Computed values

Within r2SCAN meta-GGA, Lu4Ge3 in I-43d, no. 220 is found to have a mass per unit volume of 9.63 g cm⁻³, an energy above the convex hull of competing phases of -18 meV/atom, a cohesive energy of 5.06 eV atom⁻¹ and a N(EF) of 0.07 per eV per atom.
ZrIn in P4/mmm, no. 123 was studied in r2SCAN meta-GGA, where its modulus of rigidity (G) equals 55 GPa and its E equals 140 GPa.
Within r2SCAN meta-GGA, NaSr3CrRu2ReO16 in P-4m2 is found to have a modulus of rigidity (G) of 18 GPa and an E of 48 GPa.
Interstitial He in GeSi5N8 in Cc was studied in r2SCAN meta-GGA, where its binding energy (BE) of one additional He atom equals -0.36 eV, its partial atomic volume of a single added He atom equals 1.0 Å^3 and its change in total magnetic moment of the cell on adding one He atom equals 0.00 Bohr magnetons.
Within r2SCAN+rVV10, Cs2PdSb2 in Cmcm, no. 63 is found to have an enthalpy of formation of -0.62 eV atom⁻¹.
Within HSE06 hybrid DFT, tetragonal thallium monofluoride in P4/nmm, no. 129 is found to have a calculated minimum direct band gap of 4.14 eV.
Cs3BiTe3 in P213 was studied in HSE06 hybrid DFT, where its calculated electronic band gap equals 2.22 eV.
Within r2SCAN+rVV10, a neutral fluorine monovacancy (VF) in K3Mg2F7 in I4/mmm, no. 139 is found to have an E_vac (most electronegative element) of 6.96 eV and a change in net magnetic moment per vacancy of 1 Bohr magnetons.
Within r2SCAN meta-GGA, a (100) slab of LaCoGe3 in I4mm, no. 107 (remark: on (100), nearest to Co) is found to have an energy barrier for dissociating gaseous H2 on the surface (r²SCAN) of 0.09 eV.
The (110) surface of Mg3ZnO4 in I4/mmm was studied in the study of adsorption in HSE06 (starting from r2SCAN's structures) (remark: at this coverage), where its adsorption energy E_ads of H at the HSE06 level equals -0.60 eV.
Within OFR2, Tc3Co in P63/mmc is found to have a mass per unit volume of 11.27 g cm⁻³ and a N(EF) of 1.09 per eV per atom.
A (2-1-12) slab of Zn6Ga2O9 in P-31m, no. 162 was studied in r2SCAN meta-GGA, where its ionization potential equals 5.65 eV.